Calculated properties

According to SevenNet-l3i5 (machine-learned potential), Sn3SbO4F3 (R3) has a lowest zone-center optical phonon frequency (negative if imaginary) of 55.06 1/cm.

According to r2SCAN+rVV10, Ge3BiGaTe6 (R3m) has a lowest zone-center optical phonon frequency (negative if imaginary) of 15.52 1/cm.

According to PET-OMAD-S (machine-learned potential), Zn3Ag3Al2 (P-62m) has a lowest zone-center optical phonon frequency (negative if imaginary) of 31.04 1/cm.

According to r2SCAN, Ba6Bi3IBr2 (C2/m) (keeping the Sr6Bi3IBr2 lattice) has a lowest zone-center optical phonon frequency (negative if imaginary) of 42.70 1/cm.

According to PET-MAD-S 1.6 (machine-learned potential), Sr2Au (Pnnm) (under biaxial strain of -1.2% in the (010) plane) has a lowest zone-center optical phonon frequency (negative if imaginary) of 29.43 1/cm.

According to Stillinger-Weber (force field), CdHg2ZnTe4 (P-4m2) (under biaxial strain of -2% in the (110) plane) has a lowest zone-center optical phonon frequency (negative if imaginary) of 37.32 1/cm.

According to AM05, MgHfAu2 (Fm-3m) has a lowest zone-center optical phonon frequency (negative if imaginary) of 71.67 1/cm.

At the PBEsol level, TiGeO4 (Cmmm) (on the lattice of HfGeO4) shows a lowest zone-center optical phonon frequency (negative if imaginary) of -146.7 1/cm.

According to PBEsol, Li2O (P42/mnm) (under biaxial strain of +2% in the (001) plane) has a lowest zone-center optical phonon frequency (negative if imaginary) of 157.9 1/cm, a lattice thermal conductivity perpendicular to the c axis at 300 K of 14.71 W m⁻¹ K⁻¹ and a phonon thermal conductivity along the c-axis at 300 K of 26.77 W m⁻¹ K⁻¹.

According to rVV10, SnTaS3Se (P3m1) has a lowest zone-center optical phonon frequency (negative if imaginary) of 24.65 1/cm.

At the PBEsol level, TaMo3Au2 (Amm2) shows a lowest zone-center optical phonon frequency (negative if imaginary) of 24.68 1/cm.

According to r2SCAN, WRu3Si4 (R3) ([11-20], [1-100] shear strain component = +1.5%) has a lowest zone-center optical phonon frequency (negative if imaginary) of 138.3 1/cm.

At the vdW-DF2 level, fluorite-type NiSi2 shows a lowest zone-center optical phonon frequency (negative if imaginary) of 258.6 1/cm.

According to rVV10, TiSnTaSe6 (P3m1) (under biaxial strain of +1% in the (10-10) plane) has a lowest zone-center optical phonon frequency (negative if imaginary) of 17.30 1/cm.

According to PBEsol, BaCuBSe3 (C2/m) (at 6 GPa) has a lowest zone-center optical phonon frequency (negative if imaginary) of -50.53 1/cm.

According to MACE-MPA-0 (machine-learned potential), Cd5Mn3Se4Te4 (R3m) (remark: not the ground state) has a lowest zone-center optical phonon frequency (negative if imaginary) of 14.24 1/cm.

At the PBEsol level, La2PdSi (Amm2) shows a lowest zone-center optical phonon frequency (negative if imaginary) of 66.70 1/cm.

At the PBEsol level, Hf2CO (I41/amd) shows a lowest zone-center optical phonon frequency (negative if imaginary) of 126.0 1/cm, a 300 K lattice-scattering resistivity in the basal plane of 13.90 micro-ohm cm, a phonon-limited resistivity along the c axis at 300 K of 32.02 micro-ohm cm, a λe-ph of 0.629 and a 300 K electron mean free path of 6.378 nm.

According to LDA, CaGe (Cmcm) has a lowest zone-center optical phonon frequency (negative if imaginary) of 92.16 1/cm.

At the PBEsol level, SrV2O6 (C2/m) shows a lowest zone-center optical phonon frequency (negative if imaginary) of 92.18 1/cm, an average ε∞ of 5.073 and a directionally averaged long-wavelength refractive index of 2.252.

According to r2SCAN, CsKPdH2 (I4mm) has a lowest zone-center optical phonon frequency (negative if imaginary) of 39.02 1/cm, an average ε∞ of 4.585 and a directionally averaged long-wavelength refractive index of 2.141.

According to MACE-MPA-0 (machine-learned potential), B3N2As (P3m1) has a lowest zone-center optical phonon frequency (negative if imaginary) of 198.8 1/cm.

At the SevenNet-0 (machine-learned potential) level, Mg3Zn3GeSe8 (C2/m) shows a lowest zone-center optical phonon frequency (negative if imaginary) of -38.14 1/cm.

According to r2SCAN, MgZn3Se3Te (P3m1) has a lowest zone-center optical phonon frequency (negative if imaginary) of 40.10 1/cm, a lattice thermal conductivity (κxx + κyy + κzz)/3 at 300 K of 10.20 W m⁻¹ K⁻¹, a lattice thermal conductivity perpendicular to the c axis at 300 K of 11.50 W m⁻¹ K⁻¹, a phonon thermal conductivity along the c-axis at 300 K of 7.588 W m⁻¹ K⁻¹ and an isotopically pure lattice thermal conductivity κ_pure at 300 K, averaged over x, y and z of 10.72 W m⁻¹ K⁻¹.